## Mg2OsH6 (Fm-3m), +1% biaxial strain in the (111) plane
DFT (PBEsol) results
strain energy E$_{s}$: 0.762 meV atom⁻¹
avg. in-plane stress (+ = tension): 1.739 GPa

## FeCoB (Pbcm), +1.5% uniaxial strain along [001]
LAK results
average DOS within approximately ±0.4 eV of the Fermi level: 0.476 states/eV per atom
spin polarisation in the vicinity of the Fermi level: -48.77 %
largest local spin magnetic moment μ$_{spin}$: 2.649 μB

## tetragonal LiBeP (P4/nmm, #129), +0.5% (001) biaxial strain
GW (G0W0 from LDA) results
calculated band gap E$_{g}$: 2.06 eV

## tetragonal WNb$_{3}$ (P4/mmm, #123), at the lattice parameters of WMo$_{3}$
DFT (PBEsol) results
θ$_{D}$ from elastic constants: 307.8 K